Computed values

rhombohedral Sb2Te3 (R-3m), Pt on Sb's site
functional: HSE06 hybrid DFT
distance from the Pt atom to its nearest neighbour, Te (charge +1): 2.70 Å
displacement of the Pt atom from the lattice site (charge +1): 0.34 Å
distance from the Pt atom to its nearest neighbour, Te (charge -1): 2.65 Å
displacement of the Pt atom from the lattice site (charge -1): 0.26 Å

substrate-free 1L 2H-MoTe$_2$ containing an intralayer Pt interstitial
functional: HSE06 hybrid DFT
remark: such sites, shapes and spins missed their lab check
distance from the Pt atom to its nearest neighbour, Te (charge +2): 2.57 Å
Bader charge of the Pt atom (charge +2): -0.69 e
net spin moment (charge +1): 1 μB
distance from the Pt atom to its nearest neighbour, Te (charge +1): 2.56 Å
Bader charge of the Pt atom (charge +1): -0.71 e
distance from the Pt atom to its nearest neighbour, Te (charge 0): 2.56 Å